rhombohedral Ta2In2CS2 [R-3m, No. 166]
functional: r2SCAN meta-GGA
plasma frequency along a: 6.85 eV
plasma frequency along b: 6.85 eV
plasma frequency along c: 2.57 eV
mean plasma frequency within the layers in r2SCAN: 6.85 eV

ScNb3O6 [P6322]
functional: r2SCAN meta-GGA
electronic permittivity: 9.30
lowest optical vibration at Γ: 85 cm⁻¹
highest vibration at Γ, with the longitudinal shift: 718 cm⁻¹

orthorhombic WO3 [Pbcn, No. 60]
functional: r2SCAN+U
electronic permittivity: 5.21
lowest optical vibration at Γ: -28 cm⁻¹
highest vibration at Γ, with the longitudinal shift: 1078 cm⁻¹
static birefringence: 11.14
expt.: WO3 (P21/c): electronic permittivity 5 (300 K)

orthorhombic ReRuOs [Cmcm, No. 63]
functional: time-dependent r2SCAN
main peak of electron energy loss by TDDFT: 30.3 eV